Simulation summary

Cr3Fe5 [Cmmm], +2% biaxial strain in the (001) plane, other dimensions held
functional: PBEsol
remark: doubtful
mean distance to the nearest neighbour: 2.472 Å
shortest distance from Cr to its first shell of neighbours: 2.460 Å
longest distance from Cr to its first shell of neighbours: 2.531 Å

rhombohedral LaCrSe3 (lanthanum chromium selenide) [R-3, No. 148]
functional: PBEsol
calculated band gap: 0.00 eV